Computed values

formula & symmetry & theory & result \\
\hline
Pd15PtZn4 & P4/mmm & r²SCAN & ε$_2$^inter(0.5 eV) 98; ε$_2$^inter(0.75 eV) 66; ε$_2$^inter(1 eV) 42; ε$_2$^inter(1.25 eV) 29; ε$_2$^inter(1.5 eV) 25; ε$_2$^inter(2 eV) 17 \\
Mg$_3$Ag$_4$Al$_4$ & Immm, orthorhombic & r²SCAN & ε$_2$^inter(0.5 eV) 66; ε$_2$^inter(0.75 eV) 50; ε$_2$^inter(1 eV) 62; ε$_2$^inter(1.25 eV) 54; ε$_2$^inter(1.5 eV) 34; ε$_2$^inter(2 eV) 18 \\
Hf2GaBi3 & P-4m2 & r²SCAN & ε$_2$^inter(0.5 eV) 51; ε$_2$^inter(0.75 eV) 32; ε$_2$^inter(1 eV) 28; ε$_2$^inter(1.25 eV) 18; ε$_2$^inter(1.5 eV) 19; ε$_2$^inter(2 eV) 18 \\
SrPd2Al3 & P6/mmm & r²SCAN & ε$_2$^inter(0.5 eV) 98; ε$_2$^inter(0.75 eV) 59; ε$_2$^inter(1 eV) 35; ε$_2$^inter(1.25 eV) 25; ε$_2$^inter(1.5 eV) 18; ε$_2$^inter(2 eV) 11 \\
Sc$_3$AuZn$_2$ & P-3m1, trigonal & r²SCAN & ε$_2$^inter(3 eV) 10; ε$_2$^inter(5 eV) 6.9 \\
LaY4 & I4/m & r²SCAN & ε$_2$^inter(0.5 eV) 74; ε$_2$^inter(0.75 eV) 42; ε$_2$^inter(1 eV) 34; ε$_2$^inter(1.25 eV) 29; ε$_2$^inter(1.5 eV) 22; ε$_2$^inter(2 eV) 16 \\
Hf$_3$Pd$_2$Si$_4$ & C2/m, monoclinic & r²SCAN & ε$_2$^inter(3 eV) 14; ε$_2$^inter(5 eV) 10 \\
Ta$_3$WCr$_8$ & P3m1, trigonal & r²SCAN & ε$_2$^inter(0.5 eV) 90; ε$_2$^inter(0.75 eV) 60; ε$_2$^inter(1 eV) 37; ε$_2$^inter(1.25 eV) 36; ε$_2$^inter(1.5 eV) 35; ε$_2$^inter(2 eV) 37 \\
Hf$_2$Pd$_3$Cu & P4mm, tetragonal & r²SCAN & ε$_2$^inter(0.5 eV) 58; ε$_2$^inter(0.75 eV) 27; ε$_2$^inter(1 eV) 24; ε$_2$^inter(1.25 eV) 13; ε$_2$^inter(1.5 eV) 7.3; ε$_2$^inter(2 eV) 6.8 \\
Pd$_4$Cu$_3$As & I4/mmm, tetragonal & r²SCAN & ε$_2$^inter(3 eV) 9.4; ε$_2$^inter(5 eV) 6.9 \\
Sn$_3$SbTe$_4$ & I4/mmm, tetragonal & r2SCAN+rVV10 & ε$_2$^inter(3 eV) 11; ε$_2$^inter(5 eV) 1.8 \\
Sc$_5$Pd$_4$Si$_6$ & Immm, orthorhombic & r²SCAN & ε$_2$^inter(0.5 eV) 33; ε$_2$^inter(0.75 eV) 27; ε$_2$^inter(1 eV) 23; ε$_2$^inter(1.25 eV) 20; ε$_2$^inter(1.5 eV) 20; ε$_2$^inter(2 eV) 21 \\
MgIr$_3$In$_2$ & P4/mmm, tetragonal & r²SCAN & ε$_2$^inter(3 eV) 12; ε$_2$^inter(5 eV) 6.2 \\
LaNiPdSn2 & P4/nmm & r²SCAN & ε$_2$^inter(0.5 eV) 53; ε$_2$^inter(0.75 eV) 33; ε$_2$^inter(1 eV) 25; ε$_2$^inter(1.25 eV) 19; ε$_2$^inter(1.5 eV) 14; ε$_2$^inter(2 eV) 13 \\
Li$_2$CaIn & Fm-3m, cubic & r²SCAN & ε$_2$^inter(0.5 eV) 26; ε$_2$^inter(0.75 eV) 9.6; ε$_2$^inter(1 eV) 4.5; ε$_2$^inter(1.25 eV) 5.0; ε$_2$^inter(1.5 eV) 9.6; ε$_2$^inter(2 eV) 15 \\
Zr$_2$Pd$_2$Zn & P4/mbm, tetragonal & r²SCAN & ε$_2$^inter(0.5 eV) 69; ε$_2$^inter(0.75 eV) 55; ε$_2$^inter(1 eV) 45; ε$_2$^inter(1.25 eV) 30; ε$_2$^inter(1.5 eV) 25; ε$_2$^inter(2 eV) 17 \\